Task: estimate the r²SCAN+rVV10 result for cubic Co₄ScZn (F4̄3m) (+4.5% uniaxial strain along [111], other dimensions held).
Answer: net magnetic moment μ 0.99 μB per atom

Q: What does DFT (LDA) give for tetragonal CuP₂Y (I4̄m2)?
A: The ΔEf is -0.90 eV/atom.